| Compound | Symmetry | System | Theory | Remark | Result |
|---|---|---|---|---|---|
| Zr₃RuAl₃Sn₂ | P6̄2m | - | HSE06 | - | D(E) averaged from about 0.2 eV below to about 0.2 eV above E_F 0.420 states/eV per atom |
| MgRhNiIn | F4̄3m | - | MACE-MPA-0 (machine-learned potential) | - | modulus of rigidity (Hill average) 41.93 GPa; Young's modulus E in the Hill approximation 112.5 GPa; single-crystal elastic constant C11 140.0 GPa; single-crystal elastic constant C12 107.0 GPa; single-crystal elastic constant C44 76.82 GPa; VRH Poisson's ratio 0.341 |
| V₅Ru | Cmmm | - | MACE-MPA-0 (machine-learned potential) | - | cell volume per atom 14 Å^3/atom |
| Al₃PSb₂ | P3m1 | uniaxial strain ∥ [0001]: +0.8% | r2SCAN | - | lowest zone-center optical phonon frequency (negative if imaginary) 38.99 cm⁻¹; κ_l,avg (300 K) 24.79 W/m-K; κ_L perpendicular to c at 300 K 28.52 W/m-K; directionally averaged lattice thermal conductivity at 300 K without isotope scattering 25.28 W/m-K |
| KZrF5 | Immm | -1.5% biaxial strain in the (001) plane | r2SCAN | - | static ε_r 8 |
| Cs₂Ge₂BrCl₅ | Cm | - | LDA | doubtful: it includes the strain energy of another functional's geometry | formation energy from the elements -1.4 eV atom⁻¹ |
| Sc6GaN7 | R-3 | - | r2SCAN | - | formation energy from the elements -1.9 eV atom⁻¹ |
| Gd2BiO2 | I4/mmm | +0.5% uniaxial strain along [001] | PBEsol | - | D(E) averaged from about 0.2 eV below to about 0.2 eV above E_F 0.140 states/eV per atom; spin polarization near the Fermi level -11.20 %; highest spin moment of any atom 6.830 μB; strain energy 0.145 meV atom⁻¹; tension-positive uniaxial stress 0.457 GPa |
| Ba₂CaB₂Se₆ | C2/m | - | r2SCAN | doubtful | CBM effective mass 0.90 m₀ |
| BaSiS₃ | C2/m | - | r2SCAN | - | formation energy from the elements -1.6 eV atom⁻¹ |
| In₃SbSe₂ | I4/mmm | - | HSE06 | - | calculated energy band gap 0.0 eV |
| BaMg₄Ga₂Pb | P4/mmm | - | r2SCAN+rVV10 | - | calculated energy band gap 0.0 eV |